Calculated properties

With HSE06, we obtain for the barium–tantalum complex (Ba_Hf–Ta_Hf) in monoclinic hafnium oxide (charge -2, spin 1/2, about C1 symmetry, nucleus: O with 1 Ta at 2.06 Å and 2 Hf at 2.08 to 2.14 Å, 2.06 Å from the atom with the most spin) a ¹⁷O hyperfine coupling (A_xx + A_yy + A_zz)/3 of 3.70 MHz, a ¹⁷O dipolar hyperfine coupling T (A∥ = a_iso + 2T) of -3.51 MHz, a C_Q(¹⁷O) of 2.06 MHz, an EFG asymmetry parameter η of 0.83, a Voronoi spin population of the atom of 0.037 electrons and a p-orbital spin population in the atom's PAW sphere of 0.004 electrons.